Calculated properties

InGaZnO4 (amorphous), O atom (bonded to 2 In, 1 Ga and 1 Zn; 3.12 Å from the defect) at an O vacancy (charge 0; the missing O was bonded to 1 In, 1 Ga and 1 Zn; nearest metals Ga at 1.7 Å, Zn at 1.8 Å, In at 2.4 Å, Zn at 3.2 Å and In at 3.4 Å) by r2SCAN (remark: such values missed their lab check; a learned potential made the glass) => ¹⁷O quadrupolar coupling constant C_Q -2.77 MHz, quadrupolar asymmetry 0.21
gaseous Mg(dmae)2, dmae: 2-dimethylaminoethoxo by PBE0-D3(BJ) => Mg-O bond length (central atom to ligand) 1.881 Å, Mg-N bond length (central atom to ligand) 2.178 Å, q(Mg) of the central atom, IAO 1.64 e, Bader charge of the central Mg atom 1.73 e
polar o-HfO2 with 75% of the cations replaced by Zr, 0 GPa, Zr24Hf8O64 quasirandom supercell, single configuration by r²SCAN+rVV10 (remark: not checked against measurements) => bulk modulus K (VRH) 217 GPa, shear modulus (Voigt–Reuss–Hill average) 113 GPa
native molybdenum oxide, modeled as amorphous MoO3 with 4.1 OH groups per nm², compared with amorphous HfO2 with 6.7 OH groups per nm², initial uptake of tetrakis(dimethylamido)hafnium after the inhibitor trimethoxy(propyl)silane (100 Pa; a layer with a one-molecule gap in each cell wherever it stays), precursor partial pressure 10 Pa by transition-state theory on r²SCAN+rVV10 (no better than guessing on published processes) (remark: this method missed its lab check on sticking probabilities; first steps on ideal surfaces, not a film's selectivity; one patch of a glass that a learned potential made; the limits are for a further step that takes 1 s or no time; this approach missed its lab check on selectivity; uptake on oxidised Mo is rough) => log₁₀ of uptake rate on oxidized Mo over HfO2 (lower limit, 150 °C) 4.1, upper end of the estimated range of log10 of the oxidized Mo to HfO2 uptake rate ratio at 150 °C 11.6
interstitial H near the interface of amorphous Al2O3 on amorphous InGa3Zn2O8, 0.9 Å into the amorphous InGa3Zn2O8 from interface 1, bonded to 1 O at charge +1, bonded to 1 Ga + 1 Zn at charge -1 by TASK (remark: one site in one model; the glass itself may hold the carrier; its depth differs with its charge; the same calculation in HSE06 missed its lab check) => trap energy ET − EV for the +1/-1 transition, with respect to the a-InGa3Zn2O8 valence band 2.64 eV
Rh on free-standing pristine graphene under +2% biaxial strain (tensile) by HSE06+rVV10 on r²SCAN+rVV10 geometries (remark: the same calculation in r2SCAN+rVV10 missed its lab check) => binding energy at the most stable site, relative to the free atom (positive = bound) 1.47 eV, transition-state energy relative to the isolated atom, for passage through the sheet 7.19 eV
pair of neutral As and Kr atoms in vacuum, lowest electronic state found, relative to the separated-atom limit by scalar-relativistic PBE0 (remark: not checked against measurements) => two-body interaction energy at 0.3 Å separation 7699.5 eV, two-body interaction energy at 0.35 Å separation 5166.4 eV, two-body interaction energy at 0.4 Å separation 3614.7 eV, two-body interaction energy at 0.45 Å separation 2576.3 eV, two-body interaction energy at 0.5 Å separation 1889.6 eV, two-body interaction energy at 0.6 Å separation 1078.0 eV
out-diffusion of hydrogen at the (111) face of iridium, the most weakly bound atom of an adsorbed layer of 15.5 H atoms/nm² (9 per cell), with the others left on the surface, from its most stable site up to 2.15 Å deep to that on the surface, no tunneling by RPBE + harmonic transition-state theory on rescaled rev-vdW-DF2 geometries and vibrations (remark: not checked against measurements; a lower route may have been missed; rough, as the saddle is mainly a motion of other atoms; almost no barrier, so only a formal rate) => log10 k (k in s⁻¹) at 200 °C 13.0, log10 k (k in s⁻¹) at 300 °C 13.1, log10 k (k in s⁻¹) at 400 °C 13.1
splitting of chemisorbed SiH2I2 into adsorbed SiH2I and an iodine adatom on Si-terminated Mo3Si(110) by rev-vdW-DF2 (remark: not checked against measurements) => reaction energy at infinite separation of the adsorbed species -0.24 eV
wurtzite-type AlN with yttrium substituted on 8.33% of the cation sites, (0001) film, -3% epitaxial strain, one Al44Y4N48 SQS supercell by r²SCAN+rVV10 => density 3.662 g/cm^3, effective polar phonon frequency normal to the c axis 673 cm^-1, effective polar optical phonon frequency parallel to the c axis 612 cm^-1
polar orthorhombic (Pca21) Hf0.5Zr0.5O2 with Mn on 6.25% of the cation sites and compensating vacancies on 3.12% of the O sites, zero stress, single Hf15Zr15Mn2O62 SQS, homogeneous polarization switching via Pbcm, O ions crossing the cation planes by LDA (remark: not checked against measurements) => barrier height for polarization switching 134.7 meV per formula unit, total energy change on polarization reversal with the dopant configuration frozen 1.2 meV per formula unit, switched charge density along c divided by two (Ps) 64.7 μC/cm2
ScAl [Pm-3m], interstitial Al by RPBE + dilute-defect thermodynamics (remark: not checked against measurements; a host atom left its site as it relaxed; may not be converged with the cell's size; may depend on the cell's size) => low-temperature effective formation energy at exact stoichiometry 3.27 eV